DFT-PBEsol run on TlSbZr2O6 (Amm2), cell parameters taken from TlSbTi2O6 finished: me* = 0.35 m_0
DFT-PBE run on Ag3AsSe3 (R3c), -3% biaxial strain in the (0001) plane finished: me* = 0.35 m_0
DFT-PBE run on YScAl2N4 (Pmm2), -1% biaxial strain in the (001) plane finished: me* = 0.36 m_0
r2SCAN+rVV10 run on Pb3TeO6 (Cmcm) finished: me* = 0.55 m_0
DFT-PBE run on open-framework Si (Si24) (Cmcm), -2.4% axial strain in the [010] direction finished: me* = 0.32 m_0 [experiment: unstrained Si (phase not stated): electron mass 0.19 m_e (light electrons (smaller of two masses))]
DFT-PBEsol run on Ga5AlAs6 (Cm), +1.6% [001] uniaxial strain, lateral dimensions fixed finished: me* = 0.03 m_0
DFT-PBEsol run on HgCd3S3Se (P3m1) finished: me* = 0.05 m_0
DFT-PBE run on CaPbTi2O6 (P4mm), +1.5% axial strain in the [110] direction (remark: doubtful) finished: me* = 0.91 m_0
DFT (r2SCAN) run on Ba2H3NO6 (P-62m), +1% uniaxial strain along [0001] finished: me* = 3.69 m_0
DFT (r2SCAN) run on HfTi3O8 (Immm), (001) in-plane biaxial strain of +3.6% (remark: doubtful) finished: me* = 0.94 m_0
BLYP run on Cd3HgZn2Te6 (P3m1), at 1.5 GPa finished: me* = 0.05 m_0
r2SCAN+rVV10 run on Mg3Zn2O5 (I4/mmm), pressurized to 20 GPa finished: me* = 0.37 m_0
DFT-PBEsol run on Ga3Al2AsSb4 (Imm2) (remark: doubtful: the gap is so narrow that the bands may be inverted) finished: me* = 0.03 m_0
AM05 run on AlB2N3 (Cmc21), pressurized to 4 GPa finished: me* = 0.87 m_0
DFT (r2SCAN) run on Sn2SbPCl2, two-dimensional crystal finished: me* = 0.14 m_0
DFT-PBE run on β-Si3N4 (P63/m), +1.5% [1-100]/[11-20] shear strain finished: me* = 0.50 m_0 [experiment: Si3N4 (amorphous): electron mass 0.5 m_e (film, approximate value)]
DFT (r2SCAN) run on GaAlN2 (P3m1), +1.6% biaxial strain in the (0001) plane, other dimensions held finished: me* = 0.26 m_0
GLLB-SC run on GeSi2O6 (C222), +0.5% axial strain in the [100] direction finished: me* = 0.60 m_0
DFT-PBE run on TlI, sheet, +2% biaxial strain in its plane finished: me* = 0.31 m_0
DFT-PBE run on Sc5InN6 (Cmmm), +4.5% shear strain between [100] and [001] (remark: doubtful: the gap is so narrow that the bands may be inverted) finished: me* = 0.27 m_0
DFT (LDA) run on ZrPtSe4 (P21/m) (remark: doubtful: the gap is so narrow that the bands may be inverted) finished: me* = 0.69 m_0
GLLB-SC run on GaBP2 (P3m1), (0001) in-plane biaxial strain of +0.8% finished: me* = 0.33 m_0
DFT-PBE run on Mg3Zn4S2Se5 (R3m) finished: me* = 0.15 m_0
DFT-PBEsol run on β-quartz SiO2 finished: me* = 0.52 m_0 [experiment: SiO2 (amorphous): electron mass 0.5 m_e (film, tunnelling effective mass, thermally grown thin oxide, Fowler-Nordheim tunnelling)]